When monoclinic Sr$_{2}$Ca$_{2}$Mg$_{2}$AsP$_{3}$ (space group Cm, No. 8) (+2.25% shear strain between [001] and [010]) is calculated with HSE06, the mean distance to the closest neighbouring atom is 2.758 Å, the minimum first-shell coordination distance d$_{min}$ of Sr is 3.098 Å and the maximum distance from Sr to its first-shell neighbors is 3.242 Å. We ran r2SCAN on tetragonal RuIr$_{2}$ (space group I4/mmm, No. 139) (on the lattice of RuPt2) and found that its mean distance to the closest neighbouring atom is 2.730 Å and its ⟨d$_{NN}$⟩ (Ir site, 12-fold coordination) is 2.756 Å. We ran PBEsol on tetragonal EuY$_{2}$O$_{4}$I (space group P4/mmm, No. 123) (on the lattice of EuSb2O4I) and found that its mean distance to the closest neighbouring atom is 2.342 Å and its ⟨d$_{NN}$⟩ (Y site, 4-fold coordination) is 2.130 Å. We ran r2SCAN on cubic KTaO$_{3}$ (space group Pm$\bar{3}$m, No. 221) (+1.5% biaxial strain in the (110) plane, other dimensions held) and found that its mean distance to the closest neighbouring atom is 2.179 Å, its minimum first-shell coordination distance d$_{min}$ of Ta is 2.013 Å and its maximum distance from Ta to its first-shell neighbors is 2.028 Å. When orthorhombic In$_{2}$Ga$_{3}$BP$_{6}$ (space group Pmm2, No. 25) (on the lattice of In2Ga3BAs6) is calculated with r2SCAN, the mean distance to the closest neighbouring atom is 2.434 Å and the ⟨d$_{NN}$⟩ (P site, 4-fold coordination) is 2.464 Å. We ran r2SCAN on hexagonal AuCoSe$_{2}$ (space group P6$_{3}$/mmc, No. 194) (on the lattice of AuCoS2) and found that its mean distance to the closest neighbouring atom is 2.266 Å and its ⟨d$_{NN}$⟩ (Se site, 4-fold coordination) is 2.266 Å. When trigonal ordered In$_{0.5}$Ga$_{0.5}$As (space group P3m1, No. 156) (on the lattice of InGaSb2) is calculated with r2SCAN, the mean distance to the closest neighbouring atom is 2.699 Å and the ⟨d$_{NN}$⟩ (As site, 4-fold coordination) is 2.751 Å. When Ta2AgBr12 (space group P-1) is calculated with r2SCAN+D3(BJ), the mean distance to the closest neighbouring atom is 2.518 Å, the a-axis length is 6.587 Å, the cell parameter along the b axis is 6.942 Å, the lattice parameter c is 11.35 Å and the average distance from the Br site to its first coordination shell is 2.558 Å. We ran HSE06 on Cs2LiAgThO4 (space group Cm) (on the lattice of Rb2LiAgThO4) and found that its mean distance to the closest neighbouring atom is 2.245 Å and its average distance from the Cs site to its first coordination shell is 2.876 Å. We ran PBEsol on monoclinic Nb$_{5}$W (space group C2/m, No. 12) and found that its mean distance to the closest neighbouring atom is 2.789 Å, its a-axis length is 10.30 Å, its cell parameter along the b axis is 3.237 Å, its lattice parameter c is 6.506 Å, its lattice parameter β (conventional cell) is 108.6 degrees and its ⟨d$_{NN}$⟩ (Nb site, 14-fold coordination) is 3.003 Å. When tetragonal TaAgCu$_{2}$ (space group I4/mmm, No. 139) (on the lattice of TaRuCu2) is calculated with r2SCAN, the mean distance to the closest neighbouring atom is 2.571 Å and the ⟨d$_{NN}$⟩ (Ag site, 12-fold coordination) is 2.682 Å. We ran r2SCAN on Ge3P4 (space group P-43m) (on the lattice of Si3P4) and found that its mean distance to the closest neighbouring atom is 2.312 Å and its ⟨d$_{NN}$⟩ (Ge site, 4-fold coordination) is 2.312 Å. When InGa3P3As (space group R3m) (on the lattice of InGa3P3Sb) is calculated with r2SCAN, the mean distance to the closest neighbouring atom is 2.458 Å and the ⟨d$_{NN}$⟩ (As site, 4-fold coordination) is 2.560 Å. We ran r2SCAN on rutile-type RuO$_{2}$ (+2.25% shear strain between [100] and [001]) and found that its mean distance to the closest neighbouring atom is 1.935 Å, its minimum first-shell coordination distance d$_{min}$ of O is 1.935 Å and its maximum distance from O to its first-shell neighbors is 1.990 Å. When Ag4S3O3 (space group P1) (+2% biaxial strain in the (100) plane, other dimensions held) is calculated with r2SCAN, the mean distance to the closest neighbouring atom is 2.123 Å, the minimum first-shell coordination distance d$_{min}$ of Ag is 1.997 Å and the maximum distance from Ag to its first-shell neighbors is 2.371 Å. We ran r2SCAN on orthorhombic VGa (space group Cmcm, No. 63) (+1.5% biaxial strain in the (001) plane, other dimensions held) and found that its mean distance to the closest neighbouring atom is 2.553 Å, its minimum first-shell coordination distance d$_{min}$ of V is 2.556 Å and its maximum distance from V to its first-shell neighbors is 2.900 Å. We ran r2SCAN on orthorhombic Ni$_{2}$TaAl$_{3}$ (space group Cmmm, No. 65) (on the lattice of Ti2TaAl3) and found that its mean distance to the closest neighbouring atom is 2.787 Å and its ⟨d$_{NN}$⟩ (Ni site, 12-fold coordination) is 2.830 Å. When Nb3Ta2Mo2 (space group R-3m) (on the lattice of Nb3W2Mo2) is calculated with r2SCAN, the mean distance to the closest neighbouring atom is 2.720 Å and the ⟨d$_{NN}$⟩ (Ta site, 14-fold coordination) is 2.967 Å. We ran PBEsol on tetragonal SrMnCoP$_{2}$ (space group I$\bar{4}$m2, No. 119) (on the lattice of SrMnIrP2) and found that its mean distance to the closest neighbouring atom is 2.438 Å and its ⟨d$_{NN}$⟩ (Co site, 4-fold coordination) is 2.229 Å. We ran r2SCAN on LiSnNO (space group R3m) (on the lattice of LiGeNO) and found that its mean distance to the closest neighbouring atom is 1.880 Å and its ⟨d$_{NN}$⟩ (Sn site, 4-fold coordination) is 1.959 Å. We ran PBEsol on rhombohedral RbCeS$_{2}$ (space group R$\bar{3}$m, No. 166) (+2.4% uniaxial strain along [1-100], other dimensions held) and found that its mean distance to the closest neighbouring atom is 2.965 Å, its minimum first-shell coordination distance d$_{min}$ of Rb is 3.339 Å and its maximum distance from Rb to its first-shell neighbors is 3.381 Å. When tetragonal CdHg$_{2}$Zn$_{2}$S$_{5}$ (space group I$\bar{4}$m2, No. 119) (on the lattice of CdHg2Zn2Se5) is calculated with HSE06, the mean distance to the closest neighbouring atom is 2.572 Å and the ⟨d$_{NN}$⟩ (S site, 4-fold coordination) is 2.591 Å. We ran r2SCAN on ScCdGa (space group P-6m2) (on the lattice of ScAgGa) and found that its mean distance to the closest neighbouring atom is 2.735 Å and its ⟨d$_{NN}$⟩ (Cd site, 3-fold coordination) is 2.586 Å. We ran PBEsol on BaYB2O6 (space group R-3) (on the lattice of BaScB2O6) and found that its mean distance to the closest neighbouring atom is 1.568 Å and its ⟨d$_{NN}$⟩ (Y site, 6-fold coordination) is 2.192 Å. When Cu2AsTe (space group P-6m2) (on the lattice of Pd2AsTe) is calculated with r2SCAN, the mean distance to the closest neighbouring atom is 2.615 Å and the ⟨d$_{NN}$⟩ (Cu site, 8-fold coordination) is 2.750 Å. When hexagonal Gd$_{2}$O$_{3}$ (+3.38% shear strain between [1-100] and [0001]) is calculated with PBEsol, the mean distance to the closest neighbouring atom is 2.291 Å, the minimum first-shell coordination distance d$_{min}$ of Gd is 2.226 Å and the maximum distance from Gd to its first-shell neighbors is 2.640 Å. We ran r2SCAN on tetragonal LaZnSn$_{2}$Si (space group I4mm, No. 107) (on the lattice of LaZnAl2Si) and found that its mean distance to the closest neighbouring atom is 2.549 Å and its ⟨d$_{NN}$⟩ (Sn site, 4-fold coordination) is 2.647 Å. We ran r2SCAN on tetragonal ZrV$_{2}$N (space group P4/nmm, No. 129) (on the lattice of ZrTa2N) and found that its mean distance to the closest neighbouring atom is 2.323 Å and its average distance from the V site to its first coordination shell is 2.726 Å. When tetragonal BaNiSn$_{3}$ (space group I4mm, No. 107) (on the lattice of SrNiSn3) is calculated with r2SCAN, the mean distance to the closest neighbouring atom is 2.729 Å and the ⟨d$_{NN}$⟩ (Ba site, 17-fold coordination) is 3.619 Å. We ran HSE06+D3 on tetragonal VAsO$_{5}$ (space group P4/nmm, No. 129) (on the lattice of VPO5) and found that its mean distance to the closest neighbouring atom is 1.641 Å and its ⟨d$_{NN}$⟩ (As site, 4-fold coordination) is 1.671 Å. We ran r2SCAN on W5Al (space group P4/mmm) (on the lattice of Cr5Al) and found that its mean distance to the closest neighbouring atom is 2.571 Å and its average distance from the W site to its first coordination shell is 2.695 Å. We ran r2SCAN on PbGe2Te3 (space group Cm) (+2% biaxial strain in the (001) plane, other dimensions held) and found that its mean distance to the closest neighbouring atom is 2.859 Å, its minimum first-shell coordination distance d$_{min}$ of Te is 2.792 Å and its maximum distance from Te to its first-shell neighbors is 3.717 Å.